Calculated properties

When GeSi5 [P3m1] (-0.75% (0001) biaxial strain) is calculated with DFT-LDA, the volume is 20 Å³/atom.
When Zn2Al intermetallic [I4/mmm] is calculated with GGA-PBEsol, the volume is 15 Å³/atom.